{"formula": "a-Ga-Zn-O (cation ratio Ga:Zn = 1:5)", "case": "Zn atom (bonded to 4 O; 1.80 Å from the defect) at an O vacancy (charge +2; the missing O was bonded to 1 Ga and 3 Zn; nearest metals Zn at 1.8 Å, Zn at 2.1 Å, Zn at 2.3 Å, Ga at 2.5 Å and Zn at 3.2 Å)", "xc": "r²SCAN", "remark": "such values missed their lab check; a learned potential made the glass", "QCC C_Q for Zn-67 [MHz]": 18.9, "asymmetry parameter of the nuclear quadrupole interaction": 0.33}